Calculated properties

According to DFT (r2SCAN), MgVRuIr in F-43m has an energy of formation of -0.45 eV per atom.
At the DFT (r2SCAN) level, BaRh2AsP in I4mm, no. 107 shows an electrons per atom (filled shells, Ba 5p) of 6.0, a band centre from the Fermi level (filled shells, Ba 5p) of -14.21 eV, an electrons per atom (filled shells, Rh 4d) of 8.3, a band centre from the Fermi level (filled shells, Rh 4d) of -3.61 eV, an electrons per atom (filled shells, As 4s) of 1.7 and a band centre from the Fermi level (filled shells, As 4s) of -11.92 eV.